Computed values

With PBEsol+DMFT, we obtain for Ti2CrCN2 (space group Fmm2) (at 8 GPa) a maximum long-time d-shell magnetic moment in the paramagnetic phase of 2.262 μ_B and a largest instantaneous d-shell moment m_inst of 2.705 μ_B.
With PBEsol+DMFT, we obtain for RuMn5Pt6 (space group C2/m, #12) (remark: not the ground state) a maximum long-time d-shell magnetic moment in the paramagnetic phase of 3.685 μ_B and a largest instantaneous d-shell moment m_inst of 3.830 μ_B.
With PBEsol+DMFT, we obtain for Pb5CoGd (space group P4/mmm, #123) (-1% biaxial strain in the (001) plane) a maximum long-time d-shell magnetic moment in the paramagnetic phase of 0.413 μ_B, a largest instantaneous d-shell moment m_inst of 1.470 μ_B and a ratio of the quasiparticle effective mass to the band mass of 1.376.
Calculations on Ni4Au5 (space group I4/mmm) (on the lattice of Pd4Au5) with PBEsol+DMFT yield a maximum long-time d-shell magnetic moment in the paramagnetic phase of 0.607 μ_B, a largest instantaneous d-shell moment m_inst of 1.031 μ_B and a ratio of the quasiparticle effective mass to the band mass of 4.037.
Calculations on FeCoPd5 (space group R3m) with PBEsol+DMFT yield a maximum long-time d-shell magnetic moment in the paramagnetic phase of 2.892 μ_B and a largest instantaneous d-shell moment m_inst of 3.027 μ_B.
Calculations on RuTi2O6 (space group P312) with PBEsol+DMFT yield a maximum long-time d-shell magnetic moment in the paramagnetic phase of 1.570 μ_B and a largest instantaneous d-shell moment m_inst of 2.008 μ_B.
With PBEsol+DMFT, we obtain for Mn2Fe2PtNi3 (space group C2/m) a maximum long-time d-shell magnetic moment in the paramagnetic phase of 3.203 μ_B and a largest instantaneous d-shell moment m_inst of 3.443 μ_B.
With PBEsol+DMFT, we obtain for Ni3Co5 (space group I-4m2, #119) a maximum long-time d-shell magnetic moment in the paramagnetic phase of 1.019 μ_B, a largest instantaneous d-shell moment m_inst of 1.671 μ_B and a ratio of the quasiparticle effective mass to the band mass of 2.444.
Calculations on AlCoSi (space group Pnma, #62) with PBEsol+DMFT yield a maximum long-time d-shell magnetic moment in the paramagnetic phase of 0.085 μ_B, a largest instantaneous d-shell moment m_inst of 1.302 μ_B and a ratio of the quasiparticle effective mass to the band mass of 1.172.
Calculations on Mn4V2GeSi (space group P4/mmm, #123) (P4/mmm order with 100% unlike pairs) with PBEsol+DMFT yield a maximum long-time d-shell magnetic moment in the paramagnetic phase of 0.403 μ_B, a largest instantaneous d-shell moment m_inst of 1.919 μ_B and a ratio of the quasiparticle effective mass to the band mass of 1.496.
With PBEsol+DMFT, we obtain for Mo2ZrSe8 (space group P-3m1, #164) a maximum long-time d-shell magnetic moment in the paramagnetic phase of 0.000 μ_B and a largest instantaneous d-shell moment m_inst of 1.756 μ_B.
Calculations on RuIn3 (space group P42/mnm) (+1% biaxial strain in the (110) plane) with PBEsol+DMFT yield a maximum long-time d-shell magnetic moment in the paramagnetic phase of 0.040 μ_B and a largest instantaneous d-shell moment m_inst of 1.451 μ_B.